First-principles data

Compound, Case, Theory, Remark, Ga 1s XPS binding energy shift (initial-state approximation) referenced to the mean of all Ga sites in the defect-free film [eV], Defect-induced initial-state shift in the Ga 1s binding energy of the same atom [eV]
InGaZnO4 in the amorphous state, "Ga atom (bonded to 5 O; to 6 O without the defect; 2.35 Å from the defect) at interstitial H (charge -1; as a hydroxyl; nearest metals Zn at 2.2 Å, Zn at 2.3 Å, Ga at 2.4 Å, In at 2.7 Å and In at 3.0 Å)", DFT-r2SCAN, "not checked against measurements; a learned potential made the glass; it may ionize in a larger cell; metals trap two of the electrons, and in HSE06 such forms are almost never as stable as charge +1; includes a lasting rearrangement of the glass; without the cell's charged background, about 0.2 eV higher per unit of positive charge; with the core hole its sign may differ", -0.05, 0.03